Computed values

According to HSE06 on r2SCAN geometries, an O atom (bonded to 3 In; 2.73 Å from the defect) at interstitial H (charge +1; as a hydroxyl; nearest metals Ga at 2.3 Å, Ga at 2.3 Å, Zn at 2.7 Å, In at 2.8 Å and Zn at 3.0 Å) in a-InGaZnO (In:Ga:Zn = 2:1:2) (remark: such values missed their lab check; a learned potential made the glass) has a quadrupole coupling C_Q of ¹⁷O of 6.01 MHz.
According to r2SCAN+rVV10, Mo(NtBu)2(NMe2)2 adsorbed on hydroxylated α-Al2O3(0001), with 15.3 bridging OH per nm² (coverage 0.73 per nm², intact) has a net Bader charge on the adsorbate of 0.01 e and a vacuum level shift on adsorption of -0.10 eV.
According to detailed balance with unit sticking on r2SCAN+rVV10//rev-vdW-DF2, MoO2I* on Mo(110) (remark: the same calculation in rev-vdW-DF2 missed its lab check on binding energies; a bond is so stretched that an adsorbate may be little more than its pieces; some starts fell apart, so it may be short-lived) has a log10 of the desorption rate constant in s⁻¹ (200 °C) of -52.1, a log10 of the desorption rate constant in s⁻¹ (300 °C) of -39.7 and a log10 of the desorption rate constant in s⁻¹ (400 °C) of -31.0.
According to rev-vdW-DF2//r2SCAN+rVV10, the reaction SiH2* → SiH* + H* (decomposition of an adsorbed fragment; the group's H moves to a surface Si atom that is two bonds from its site) bridging the two atoms of one dimer (Si and Si) on otherwise clean Si (001)-2×1 surface with +1.5% in-plane lattice strain (2.44 nm² cell) (remark: not checked against measurements; the path was followed in a higher electronic state) has a reaction energy of 0.14 eV.
According to r2SCAN+rVV10, the band of the umbrella of CH3 bonded to Si (3 modes per cell) at the reacting site after the step O-H* + SiMe3(NMe2) → O-SiMe3* + HNMe2 on hydroxylated monoclinic HfO2(-111), with 2.3 terminal OH and 2.3 bridging OH per nm² (1.3 nm² cell) (remark: such values missed their lab check in r2SCAN+rVV10; the product may have lower forms) has a harmonic wavenumber (intensity-weighted mean) of 1263 cm-1 and a harmonic wavenumber with D in place of H of 1007 cm-1.
According to DFT-r2SCAN, a Zn atom (bonded to 4 O; 3.66 Å from the defect) (the higher in shift of 2 such) at interstitial H (charge -1; as H on metal; nearest metals Ga at 1.6 Å, Ga at 2.1 Å, Zn at 3.3 Å, In at 3.3 Å and Ga at 3.3 Å) in InGaZnO4 with an amorphous structure (remark: not checked against measurements; a learned potential made the glass; usually not the lowest form at this charge; without the cell's charged background, about 0.2 eV higher per unit of positive charge; with the core hole its sign may differ) has an initial-state Zn 1s binding-energy shift (relative to its element's mean in the defect-free film) of -0.09 eV and an initial-state Zn 1s binding-energy shift (relative to the same atom without the defect) of 0.19 eV.
According to LC-ωPBE-D3(BJ)/SMD//B3LYP-D4, the aqueous cleavage of the Si-H bond of Si(SiH3)(NH2)(OH)-H (a cluster model of silicon with nitrogen) by F⁻ (3 further explicit waters, etchant at 1 mol/L, associative path) (remark: this method missed its lab check) has a Gibbs energy barrier at 25 °C (largest rise from the reactants or any minimum reached first) of 74.7 kJ/mol and a log10 of the Eyring rate per bond in s⁻¹ (25 °C, 1 mol/L of etchant) of -0.3.
At the DFT-HSE06 level, a Br dopant on a Ge site (Br_Ge) in ordered Ge0.25Si0.75 (space group P-4m2, No. 115) (an ordered alloy) (remark: a charge may not be stable; this method missed its lab check) shows a transition level above valence band (+2/+1) of 0.24 eV, a transition level below conduction band (+2/+1) of 0.68 eV, a transition level above valence band (+1/0) of 0.74 eV and a transition level below conduction band (+1/0) of 0.18 eV.